Calculated properties

Calculations on NiAu₂ in Cmcm with DFT-LDA yield a computed band gap of 0.0 eV.
Calculations on MoSeTe in C2/m with TM yield a computed band gap of 0.0 eV.
Calculations on In₃PSb₂ in Cm (on the lattice of In3AsSb2) with DFT (PBEsol) yield a computed band gap of 0.0 eV.
Calculations on MnLi₂SiTe₄ in I4̄2m with r²SCANh yield a computed band gap of 1.6 eV.
With HSE06 hybrid DFT, we obtain for Sc₂SbS in R3̄m a computed band gap of 0.0 eV.
With TM, we obtain for Hf8Ni4As3P in Cm a computed band gap of 0.0 eV.
With HSE06 hybrid DFT, we obtain for Mg₂PbZnS₄ in Pm a computed band gap of 1.8 eV.
Calculations on Mo4TeS7 in R3m with r²SCAN0 yield a computed band gap of 2.2 eV.
Calculations on PbSn2ZnTe4 in Pmm2 (at 1 GPa) with HSE06 hybrid DFT yield a computed band gap of 0.0 eV.
With r2SCAN meta-GGA, we obtain for CsErO₂ in R3̄m (on the lattice of CsScO2) a computed band gap of 0.0 eV.
Calculations on HfZrSiGe in P2₁/m with DFT (PBEsol) yield a computed band gap of 0.0 eV.
With HSE12s, we obtain for Au₂ScAsSe₄ in I4̄ a computed band gap of 1.2 eV.